First-principles data

Task: estimate the HSE06 result for N on B's site in BN (F-43m) (charge +1, spin 1/2, about C3v symmetry, nucleus: B with 4 N at 1.54 to 1.63 Å, 3.12 Å from the atom with the most spin, mean of 6 alike).
Answer: boron-11 quadrupole coupling constant (QCC) 0.98 MHz, η_EFG 0.14, ∫(ρ↑ − ρ↓) dV over the atom's Voronoi cell 0.002 electrons and p-orbital spin population in the atom's PAW sphere 0.001 electrons